First-principles data

Formula  System  Theory  Average length of the N–Co bonds anchoring the molecules to the surface [Å]  Average length of the C–Co bonds anchoring the molecules to the surface [Å]  Average Bader partial charge of the largest surface-bound fragment of a molecule [e]  Change in the cell's dipole moment from the uninhibited surface (positive if its positive end points outward) [e Å]
bare Co(0001)  inhibitor layer of aniline (bound by aniline → C6H6N* + ½ H2), 1.47 nm² cell, 0.7 molecules per nm²  r2SCAN+rVV10  2.03  2.16  -0.96  0.73